Computed values

DFT-PBEsol predicts that the (110) surface of HfTi2N3 [I4/mmm] (8.7 Å film) has a workfunction of 2.5 eV. PET-OMat-S (machine-learned potential) gives MnIrSi [Pnma] a mean atomic volume of 14 Å³/atom. DFT (r2SCAN) gives Ni6As2P [P-6] (remark: doubtful: it includes the strain energy of another functional's geometry) a formation energy per atom of -0.3 eV atom⁻¹. PBE+D3(BJ) predicts that an atomically thin sheet of ordered Sn0.5Ge0.5S0.5Se1.5 [Cm] (layer number N = 1) has an energy of cleavage of 0.4 J/m². DFT (r2SCAN) gives the (100) surface of MnP-type PtGe [Pnma] (11.5 Å film) an average nearest-neighbour interatomic distance of 2.476 Å, a geometric slab thickness excluding atomic radii of 10.73 Å and a closest atom–atom distance of 2.435 Å. DFT (r2SCAN) gives NbNiAl2 (100) [I-4m2] (7.5-Å-thick slab) a workfunction of 4.0 eV. PET-MAD-S 1.6 (machine-learned potential) predicts that a neutral C monovacancy (site 1 of 2) in TaC (tantalum(IV) carbide) [P63mc] (in the carbon-rich limit, using a cell of 32 atoms) has an E_form of 1.9 eV. PBE+D2 gives the (110) surface of Heusler LiAg2Sn [Fm-3m] (6.9 Å film) a N(E) within ~0.2 eV of EF of 0.396 states/eV per atom. DFT-PBE gives the (110) surface of Cu [Fm-3m] (6.3 Å film) (remark: doubtful) a N(E) within ~0.2 eV of EF of 0.277 states/eV per atom. HSE06@PBE gives SnPtSe4 [P21/m] (remark: doubtful: the step to a band edge, which was taken from another method's bands, may not hold here) a computed smallest valence-to-conduction band gap at the same k-point of 0.227 eV. DFT-PBE predicts that RuRhAl2 (110) [P4/mmm] (4.2-Å-thick slab) has a workfunction of 4.8 eV. DFT-PBEsol gives P substituting for As (site 3 of 5) in In4GaAs5 [R3m] (1 in 20) a computed HOMO-LUMO energy gap ΔEHL of 0.000 eV. DFT-PBEsol predicts that a neutral H interstitial in Au3Ag [C2/m] (36-atom cell, Au-rich) has an E_form of 0.7 eV. LAK predicts that ordered Cd0.5Hg0.5S (11-20) [R3m] (8.4-Å-thick slab) has a computed smallest valence-to-conduction band gap at the same k-point of 1.565 eV. DFT (r2SCAN) gives a (001)-oriented surface of hydrophilite (calcium dichloride) (8.2-Å-thick slab) an E_vac − E_CBM of 1.6 eV. DFT-PBE gives W6Ta [P-1] a mean atomic volume of 16 Å³/atom.